Calculated properties

IrRhZnAl (space group F-43m), Pt substituting for Rh, 1 in 8 by r2SCAN+rVV10 (remark: doubtful) -> energy of substitution -0.2 eV
TaSSe (space group #160), 2D sheet, 2 layers thick by DFT (LDA) -> density of states N(E) averaged over approximately E_F ± 0.2 eV 0.797 states/eV per atom
PdAu₃Ag₅Sn₃ (space group #156), V_Ag (q = 0) (site 3 of 5), 48-atom simulation cell by DFT-r2SCAN -> avg. 1NN radial relaxation around the defect (+ outward, − inward) -0.039 Å, maximum host-atom displacement 0.103 Å
Sr₂B₂S₅ (space group #1), K_Sr (8-fold site), on 1 of 8 sublattice sites by DFT-HSE06 -> energy of substitution 3.6 eV